Simulation summary

According to HSE06, H interstitial near the amorphous La2O3/amorphous SiO2 interface (inside the amorphous La2O3 film, 1.6 Å off interface 1, +1 state bonded to 1 lanthanum and 1 oxygen, -1 state bonded to 3 lanthanum) (remark: one site in one model; a metastable level; the H stays a proton, with its electrons on the stack's own atoms; not converged with the cell's size; its depth differs with its charge; this method missed its lab check) has a 0/-1 CTL referenced to the VBM of amorphous La2O3 of 1.74 eV, an E_CBM(a-La2O3) − ε(0/-1) of 2.98 eV, a 0/-1 CTL referenced to the VBM of amorphous SiO2 of 3.82 eV and an E_CBM(a-SiO2) − ε(0/-1) of 3.65 eV. According to TASK, near-interfacial V_O defect containing 2 added H atoms, a-La2O3 on a-HfO2 (0.5 Å into the a-HfO2 from interface 1) (remark: one site in one model; the glass itself may hold the carrier; the same calculation in HSE06 missed its lab check) has a 0/-2 CTL referenced to the VBM of amorphous La2O3 of 3.87 eV.